First-principles data

BaTe2 (space group #140)
functional: r2SCAN + spin-orbit coupling
remark: The undoped crystal's own electrons and holes change the coefficient by 10 μV/K or more up to 10¹⁸ per cm³ at 600 K and up to 10¹⁹ at 900 K, and the second set's often at heavier doping and lower temperature too. Those values hang on the gap, and on giving electrons and holes the same relaxation time. r2SCAN usually makes a gap too narrow. HSE06 gives these bands a gap of 1.06 eV
intrinsic carrier concentration n_i at T = 600 K: 9.3e+16 cm⁻³
intrinsic carrier concentration n_i at T = 900 K: 1.9e+18 cm⁻³

SrAg2F8 (space group #97)
functional: r2SCAN + spin-orbit coupling
intrinsic carrier concentration n_i at T = 900 K: 9.3e+15 cm⁻³

Hg2ZnTe3 (space group #9)
functional: r2SCAN + spin-orbit coupling
remark: The undoped crystal's own electrons and holes change the coefficient by 10 μV/K or more up to 10¹⁹ per cm³ at 300 K, up to 10¹⁹ at 600 K and up to 10²⁰ at 900 K, and the second set's often at heavier doping and lower temperature too. Those values, of which some even have their sign reversed, hang on the gap, and on giving electrons and holes the same relaxation time. r2SCAN usually makes a gap too narrow. HSE06 gives these bands a gap of 0.38 eV
intrinsic carrier concentration n_i at T = 300 K: 3.1e+17 cm⁻³
intrinsic carrier concentration n_i at T = 600 K: 1.6e+18 cm⁻³
intrinsic carrier concentration n_i at T = 900 K: 4.3e+18 cm⁻³

rhombohedral Bi2Te3 (space group R-3m)
functional: r2SCAN + spin-orbit coupling
remark: The undoped crystal's own electrons and holes change the coefficient by 10 μV/K or more up to 10¹⁹ per cm³ at 300 K, up to 10²⁰ at 600 K and up to 10²⁰ at 900 K, and the second set's often at heavier doping and lower temperature too. Those values hang on the gap, and on giving electrons and holes the same relaxation time. r2SCAN usually makes a gap too narrow. HSE06 gives these bands a gap of 0.10 eV
intrinsic carrier concentration n_i at T = 300 K: 2.3e+18 cm⁻³
intrinsic carrier concentration n_i at T = 600 K: 1.7e+19 cm⁻³
intrinsic carrier concentration n_i at T = 900 K: 4.4e+19 cm⁻³

Ba3Sb2P (space group #189)
functional: HSE06 + spin-orbit coupling
intrinsic carrier concentration n_i at T = 300 K: 6.8e+13 cm⁻³
intrinsic carrier concentration n_i at T = 600 K: 1e+17 cm⁻³
intrinsic carrier concentration n_i at T = 900 K: 1.7e+18 cm⁻³

Sb2S3 (space group C2/m)
functional: HSE06 + spin-orbit coupling
intrinsic carrier concentration n_i at T = 900 K: 5.1e+15 cm⁻³

BaMoON2 (space group C2221)
functional: r2SCAN + spin-orbit coupling
remark: The undoped crystal's own electrons and holes change the coefficient by 10 μV/K or more up to 10¹⁸ per cm³ at 900 K, and the second set's often at heavier doping and lower temperature too. Those values hang on the gap, and on giving electrons and holes the same relaxation time. r2SCAN usually makes a gap too narrow. HSE06 gives these bands a gap of 1.85 eV
intrinsic carrier concentration n_i at T = 600 K: 1.7e+15 cm⁻³
intrinsic carrier concentration n_i at T = 900 K: 2e+17 cm⁻³

PbSe (space group #186)
functional: HSE06 + spin-orbit coupling
intrinsic carrier concentration n_i at T = 300 K: 5.1e+17 cm⁻³
intrinsic carrier concentration n_i at T = 600 K: 4.7e+18 cm⁻³
intrinsic carrier concentration n_i at T = 900 K: 1.6e+19 cm⁻³

LaAgSnTe3 (space group P21/m)
functional: r2SCAN + spin-orbit coupling
remark: The undoped crystal's own electrons and holes change the coefficient by 10 μV/K or more up to 10¹⁸ per cm³ at 900 K, and the second set's often at heavier doping and lower temperature too. Those values hang on the gap, and on giving electrons and holes the same relaxation time. r2SCAN usually makes a gap too narrow. HSE06 gives these bands a gap of 1.10 eV
intrinsic carrier concentration n_i at T = 600 K: 6.1e+15 cm⁻³
intrinsic carrier concentration n_i at T = 900 K: 3e+17 cm⁻³

RuSe2 (space group Pa-3)
functional: r2SCAN + spin-orbit coupling
remark: The undoped crystal's own electrons and holes change the coefficient by 10 μV/K or more up to 10¹⁹ per cm³ at 600 K and up to 10²⁰ at 900 K, and the second set's often at heavier doping and lower temperature too. Those values, of which some even have their sign reversed, hang on the gap, and on giving electrons and holes the same relaxation time. r2SCAN usually makes a gap too narrow. HSE06 gives these bands a gap of 1.24 eV
intrinsic carrier concentration n_i at T = 300 K: 3.3e+15 cm⁻³
intrinsic carrier concentration n_i at T = 600 K: 1.4e+18 cm⁻³
intrinsic carrier concentration n_i at T = 900 K: 1.3e+19 cm⁻³

Cs2Te2 (space group #55)
functional: r2SCAN + spin-orbit coupling
remark: The undoped crystal's own electrons and holes change the coefficient by 10 μV/K or more up to 10¹⁸ per cm³ at 900 K, and the second set's often at heavier doping and lower temperature too. Those values hang on the gap, and on giving electrons and holes the same relaxation time. r2SCAN usually makes a gap too narrow. HSE06 gives these bands a gap of 1.74 eV
intrinsic carrier concentration n_i at T = 600 K: 1e+15 cm⁻³
intrinsic carrier concentration n_i at T = 900 K: 1.4e+17 cm⁻³

BeCdSi2P4 (space group #82)
functional: r2SCAN + spin-orbit coupling
intrinsic carrier concentration n_i at T = 900 K: 7e+15 cm⁻³

BaCdSbF (space group #129)
functional: r2SCAN + spin-orbit coupling
remark: The undoped crystal's own electrons and holes change the coefficient by 10 μV/K or more up to 10¹⁹ per cm³ at 600 K and up to 10¹⁹ at 900 K, and the second set's often at heavier doping and lower temperature too. Those values, of which some even have their sign reversed, hang on the gap, and on giving electrons and holes the same relaxation time. r2SCAN usually makes a gap too narrow. HSE06 gives these bands a gap of 0.65 eV
intrinsic carrier concentration n_i at T = 300 K: 8.3e+15 cm⁻³
intrinsic carrier concentration n_i at T = 600 K: 8.6e+17 cm⁻³
intrinsic carrier concentration n_i at T = 900 K: 5.2e+18 cm⁻³

SrAl2Sb2 (space group #166)
functional: r2SCAN + spin-orbit coupling
remark: The undoped crystal's own electrons and holes change the coefficient by 10 μV/K or more up to 10¹⁸ per cm³ at 300 K, up to 10¹⁹ at 600 K and up to 10¹⁹ at 900 K, and the second set's often at heavier doping and lower temperature too. Those values, of which some even have their sign reversed, hang on the gap, and on giving electrons and holes the same relaxation time. r2SCAN usually makes a gap too narrow. HSE06 gives these bands a gap of 0.29 eV
intrinsic carrier concentration n_i at T = 300 K: 1e+18 cm⁻³
intrinsic carrier concentration n_i at T = 600 K: 7.4e+18 cm⁻³
intrinsic carrier concentration n_i at T = 900 K: 2e+19 cm⁻³

Ca3Mg2Cu2As4 (space group #164)
functional: HSE06 + spin-orbit coupling
intrinsic carrier concentration n_i at T = 600 K: 1.1e+16 cm⁻³
intrinsic carrier concentration n_i at T = 900 K: 3.7e+17 cm⁻³

LaMgCuP2 (space group #156)
functional: r2SCAN + spin-orbit coupling
remark: The undoped crystal's own electrons and holes change the coefficient by 10 μV/K or more up to 10¹⁸ per cm³ at 600 K and up to 10¹⁹ at 900 K, and the second set's often at heavier doping and lower temperature too. Those values hang on the gap, and on giving electrons and holes the same relaxation time. r2SCAN usually makes a gap too narrow. HSE06 gives these bands a gap of 1.03 eV
intrinsic carrier concentration n_i at T = 600 K: 1.1e+17 cm⁻³
intrinsic carrier concentration n_i at T = 900 K: 2.4e+18 cm⁻³

ScIrGe (space group #62)
functional: HSE06 + spin-orbit coupling
intrinsic carrier concentration n_i at T = 300 K: 1.3e+20 cm⁻³
intrinsic carrier concentration n_i at T = 600 K: 2.1e+20 cm⁻³
intrinsic carrier concentration n_i at T = 900 K: 3.2e+20 cm⁻³

Ba2CaPd3O6 (space group #69)
functional: r2SCAN + spin-orbit coupling
intrinsic carrier concentration n_i at T = 900 K: 4.3e+16 cm⁻³

CuScSb2S5 (space group #36)
functional: r2SCAN + spin-orbit coupling
remark: The undoped crystal's own electrons and holes change the coefficient by 10 μV/K or more up to 10¹⁸ per cm³ at 900 K, and the second set's often at heavier doping and lower temperature too. Those values hang on the gap, and on giving electrons and holes the same relaxation time. r2SCAN usually makes a gap too narrow. HSE06 gives these bands a gap of 1.53 eV
intrinsic carrier concentration n_i at T = 600 K: 6.1e+15 cm⁻³
intrinsic carrier concentration n_i at T = 900 K: 3e+17 cm⁻³

Rb3BAs2 (space group #15)
functional: r2SCAN + spin-orbit coupling
intrinsic carrier concentration n_i at T = 900 K: 2.2e+15 cm⁻³

MoSeS (space group P-3m1)
functional: HSE06 + spin-orbit coupling
intrinsic carrier concentration n_i at T = 600 K: 6.8e+14 cm⁻³
intrinsic carrier concentration n_i at T = 900 K: 7.8e+16 cm⁻³

AgZn2InTe4 (space group I-42m)
functional: r2SCAN + spin-orbit coupling
remark: The undoped crystal's own electrons and holes change the coefficient by 10 μV/K or more up to 10¹⁸ per cm³ at 900 K, and the second set's often at heavier doping and lower temperature too. Those values hang on the gap, and on giving electrons and holes the same relaxation time. r2SCAN usually makes a gap too narrow. HSE06 gives these bands a gap of 1.28 eV
intrinsic carrier concentration n_i at T = 600 K: 1.8e+15 cm⁻³
intrinsic carrier concentration n_i at T = 900 K: 6.9e+16 cm⁻³

Sn3S4 (space group #166)
functional: HSE06 + spin-orbit coupling
intrinsic carrier concentration n_i at T = 300 K: 8.3e+20 cm⁻³
intrinsic carrier concentration n_i at T = 600 K: 9.3e+20 cm⁻³
intrinsic carrier concentration n_i at T = 900 K: 1.1e+21 cm⁻³

Ba3SiO (space group #74)
functional: HSE06 + spin-orbit coupling
intrinsic carrier concentration n_i at T = 300 K: 6.5e+15 cm⁻³
intrinsic carrier concentration n_i at T = 600 K: 7.5e+17 cm⁻³
intrinsic carrier concentration n_i at T = 900 K: 5.9e+18 cm⁻³